Simulation summary

crystal; space group; case; method; remark; result; experimental value
SnO2; -; (001) film, about 8 Å thick, with Hf for the outermost Sn; r2SCAN; -; ionization energy 5.4 eV; -
orthorhombic NiSBr; Pmmn; -; optB88-vdW; -; density of states within about 0.2 eV of the Fermi level 0.598 states/eV per atom; -
trigonal In3NPAs; P3m1; neutral N-on-P antisite defect (N_P) (site 2 of 2), periodic cell with 36 atoms; PBE; -; "mean outward shift of the defect site's first shell of neighbours -0.298 Å; largest shift of a host atom 0.328 Å"; -
orthorhombic FeNiB2 (010) surface; Amm2; t_film = 4.4 Å; PBE; -; work function 4.7 eV; -
monoclinic TiTa2NbO8; C2/m; -; AM05; -; density of states within about 0.4 eV of the Fermi level 0.526 states/eV per atom; -
L21 ScCu2In (110) surface; -; t_film = 8.9 Å; PBEsol; -; density of states within about 0.2 eV of the Fermi level 0.577 states/eV per atom; -
TaNbP2; Imm2; -; r2SCAN+SOC; -; density of states within about 0.4 eV of the Fermi level 0.228 states/eV per atom; -
orthorhombic KMg3ZnAsO3; Amm2; -; PBE; -; calculated band gap 0.8 eV; -
orthorhombic VMo4 (010) surface; Fmmm; t_film = 4.4 Å; vdW-DF-cx; doubtful: it includes the strain energy of another functional's geometry; surface energy 3.3 J/m²; -
hexagonal In (0001) surface; P63/mmc; t_film = 13.8 Å; PBE; -; work function 3.9 eV; In (tetragonal, I4/mmm): work function = 4.12 eV
hexagonal InSn (10-10) surface; P63/mmc; t_film = 8.0 Å; r2SCAN; -; work function 4.3 eV; -
trigonal NiAl2; P-3m1; neutral H interstitial defect (H_i), periodic cell with 27 atoms; r2SCAN; -; density of states within about 0.4 eV of the Fermi level 0.377 states/eV per atom; -
WMo2S2Se4; -; neutral W-on-Se antisite defect (W_Se) (next to 1 Mo and 2 W) in a sheet, 27-atom cell, chemical potentials of the pure elements; PBE; -; formation energy 6.2 eV; -
Na3Sn; -; (100)-cut slab, ~10 Å thick, outermost Na replaced by Zr; r2SCAN+D3(BJ)+SOC; -; density of states within about 0.2 eV of the Fermi level 0.822 states/eV per atom; -
cubic CaHF; F-43m; -; SevenNet-l3i5 (machine-learned potential); -; volume 14 Å³ per atom; -
trigonal Si3CGe2; P3m1; neutral Ge vacancy defect (Vac_Ge) (site 2 of 2), 24-atom cell, chemical potentials of the pure elements; optB88-vdW; doubtful: it includes the strain energy of another functional's geometry; formation energy 1.1 eV; -
monoclinic ordered Sn0.2Ge0.8S0.2Te0.8 (010) surface; Cm; t_film = 4.2 Å; PBE; -; surface energy 0.2 J/m²; -
orthorhombic SnO; Pbcm; atomically thin sheet, 2-layer; rev-vdW-DF2; -; electron affinity 3.2 eV; SnO (P4/nmm): electron affinity = 3.8 eV (printed film about 4 nm thick, UPS)
HfSi5C6; Pm; B substituting for C (site 2 of 6), 1 in 12; PBE; -; substitution energy 1.7 eV; -
Ag2Nb4O11; R3c; Cl substituting for O (site 5 of 5), 1 in 22; PBEsol; -; substitution energy 4.1 eV; -
Mg2Hg2SeS3; Fmm2; -; PBEsol+D3(BJ); -; "hole mass (harmonic mean over directions) 0.331 m_e; energy of mixing from MgHgS2 and MgHgSe2 in the P-4m2 structure 2.325 meV/atom"; -
hexagonal AuAg4In3; P-6m2; Cd replacing In (Cd_In) (next to 12 In), substituted fraction x = 1/12; PBE+D4; doubtful: it includes the strain energy of another functional's geometry; substitution energy 0.0 eV; -
cubic LaB6; Pm-3m; neutral H interstitial defect (H_i), periodic cell with 28 atoms; rSCAN; -; density of states within about 0.4 eV of the Fermi level 0.120 states/eV per atom; -
cubic MoOSe; P213; In replacing Mo (In_Mo), doped with 12.5% indium; PBEsol; -; "lattice constant a 5.628 Å; mean distance from the doped site to its 3 nearest neighbours 2.405 Å; change in volume per atom 3.586 %"; -
tetragonal Sr2HfSnO6; I4/m; -; PBEsol; -; calculated smallest direct gap 4.153 eV; -
tetragonal Mg3F2Br4 (100) surface; I4/mmm; t_film = 15.4 Å; PBEsol; -; electron affinity 3.9 eV; -
C15b Laves phase MgCu4Sn; -; Sb replacing Sn (Sb_Sn), substituted fraction x = 1/4; PBE; -; density of states within about 0.4 eV of the Fermi level 0.184 states/eV per atom; -
thortveitite-type Zn2V2O7; -; -; PBEsol; -; "density 4.326 g/cm³; mean distance to the nearest neighbour 1.770 Å; lattice constant a 6.425 Å; lattice constant b 8.508 Å; lattice constant c 4.988 Å; β of the conventional cell 104.0 °"; -
monoclinic PtPdSe4 (010) surface; P21/c; t_film = 11.8 Å; PBEsol; -; "mean distance to the nearest neighbour 2.389 Å; distance between the film's outermost nuclei 10.69 Å; shortest distance between two atoms 2.369 Å"; -
cubic LiF (110) surface; Fm-3m; t_film = 10.1 Å; HSE06@PBE; -; calculated band gap 8.0 eV; bulk LiF (rock salt, Fm-3m): band gap = 13.7 eV (mostly low-temperature values)
MgZnF4; -; (100) film, about 13 Å thick ({110} on the underlying tetragonal axes), with Br for the outermost F; PBE; -; work function 5.4 eV; -
tetragonal ordered Sn0.0625Si0.4375Ge0.5; I-4m2; neutral Ge-on-Si antisite defect (Ge_Si) (site 1 of 2), 32-atom cell, chemical potentials of the pure elements; LDA; -; formation energy 0.0 eV; -